DFT results

With harmonic transition-state theory on RPBE//rev-vdW-DF2, we obtain for the reaction HI* → H* + I* on Ru(0001) precovered with 2.5 acac per nm² (1.59 nm² cell, acac: acetylacetonate) (remark: the layer rearranges into a higher form than its reference, and a lower one may exist; a lower path, on which other bonds change too, may exist; the saddle is mainly another motion than the bond's breaking) a log10 of the backward rate constant in s⁻¹ (300 °C, per site at unit coverages) of -12.8.

With harmonic transition-state theory on rev-vdW-DF2, we obtain for dissociation of adsorbed N2H4 into 2 adsorbed NH2 on Rh(111) at a F precoverage of 11.9 nm⁻² (1.01 nm² of surface per periodic cell) (remark: this method missed its lab check on clean surfaces' barriers; the layer rearranges into a higher form than its reference, and a lower one may exist) a log10 of the backward rate constant in s⁻¹ (300 °C, per site at unit coverages) of 1.4.